{"compound": "Bi₆Sb₄SeS", "space_group": "No. 12", "method": "SOGGA", "density of states within about 0.4 eV of the Fermi level [states/eV per atom]": 0.444}
{"compound": "Y2RhCoC", "space_group": "P4/mmm", "method": "r²SCAN", "density of states within about 0.4 eV of the Fermi level [states/eV per atom]": 0.600}
{"compound": "Mg₁₂Zn₂InGa₃", "space_group": "No. 174", "method": "vdW-DF-C09", "density of states within about 0.4 eV of the Fermi level [states/eV per atom]": 0.379}
{"compound": "Hf₃TiAl₈", "space_group": "No. 160", "system": "Zr dopant on a Hf site (ZrHf) (next to 12 Al, 1 Hf and 3 Ti), 1 out of 12", "method": "r²SCAN", "density of states within about 0.4 eV of the Fermi level [states/eV per atom]": 0.359}
{"compound": "Mg12In3Bi", "space_group": "P4/mmm", "system": "neutral C interstitial, 32-atom cell", "method": "HSE06", "remark": "doubtful", "density of states within about 0.4 eV of the Fermi level [states/eV per atom]": 0.338}
{"compound": "Ti₃MoC₃", "space_group": "No. 63", "method": "HSE06", "density of states within about 0.4 eV of the Fermi level [states/eV per atom]": 0.229}
{"compound": "Si₈CGe₇", "space_group": "No. 8", "system": "neutral antisite Ge on the Si sublattice (GeSi) (site 2 of 6), 32-atom supercell", "method": "PBEsol", "density of states within about 0.4 eV of the Fermi level [states/eV per atom]": 0.093}
{"compound": "WMo2Al", "space_group": "Fm-3m", "system": "neutral Al-on-Mo antisite, 32-atom cell", "method": "r²SCAN", "density of states within about 0.4 eV of the Fermi level [states/eV per atom]": 0.803}
{"compound": "Pt₄GaSi", "space_group": "No. 123", "method": "PBEsol", "density of states within about 0.4 eV of the Fermi level [states/eV per atom]": 0.196}
{"compound": "A15 V₃Co", "method": "r²SCAN+SOC", "density of states within about 0.4 eV of the Fermi level [states/eV per atom]": 0.935}
{"compound": "VNi₂Si₃", "space_group": "No. 160", "system": "neutral Ni vacancy defect (Va_Ni) (next to 5 Si and 3 V), 24-atom supercell", "method": "r²SCAN+rVV10", "density of states within about 0.4 eV of the Fermi level [states/eV per atom]": 0.477}
{"compound": "Ge₂SbS₃", "space_group": "No. 2", "system": "Se dopant on a Sb site (SeSb), 1 out of 6", "method": "HSE06", "density of states within about 0.4 eV of the Fermi level [states/eV per atom]": 0.147}
{"compound": "NbMoCuAl₃", "space_group": "No. 186", "method": "HSE06", "density of states within about 0.4 eV of the Fermi level [states/eV per atom]": 0.261}
{"compound": "CaPd₇", "space_group": "No. 225", "system": "Au dopant on a Pd site (AuPd) (next to 12 Pd), 1 out of 28", "method": "r²SCAN", "density of states within about 0.4 eV of the Fermi level [states/eV per atom]": 1.080}
{"compound": "CaAu₂In", "space_group": "No. 194", "system": "Sn dopant on an In site (SnIn), 1 out of 8", "method": "HSE06", "density of states within about 0.4 eV of the Fermi level [states/eV per atom]": 0.317}
{"compound": "SrPdZnGa₂", "space_group": "No. 119", "system": "neutral Pd vacancy defect (VPd), 25-atom supercell", "method": "HSE06", "density of states within about 0.4 eV of the Fermi level [states/eV per atom]": 0.402}